{"compound": "VN", "space_group": "P6̄m2", "system": "bismuth impurity atoms dissolved, rich limits set by the pure elements or spontaneous vacancies, ignoring other compounds", "method": "PBEsol on r2SCAN geometries", "remark": "the same calculation in r2SCAN missed its lab check; this route is in doubt", "equilibrium activation energy Q for diffusion via V vacancies in the V-rich limit, measured from its lowest-energy site [eV]": 6.86, "equilibrium activation energy Q for diffusion via N vacancies in the V-rich limit, measured from its lowest-energy site [eV]": 6.46, "equilibrium activation energy Q for diffusion via V vacancies in the N-rich limit, measured from its lowest-energy site [eV]": 4.10, "Q (V_N mechanism, equilibrium, N-rich, from the most stable site) [eV]": 14.74}